With DD-RSH-CAM, we obtain for a Cu atom occupying a Sb lattice site (CuSb) in orthorhombic Sb2Se3 (Wyckoff 4c, CN = 5 (Se), d_avg = 2.84 Å) (remark: this charge state isn't settled) a shortest Cu–Se bond length, q = -2 of 2.43 angstrom, a Cu displacement from the ideal lattice site, charge state -2 of 0.91 angstrom, a shortest Cu–Se bond length, q = -4 of 2.46 angstrom and a Cu displacement from the ideal lattice site, charge state -4 of 0.63 angstrom.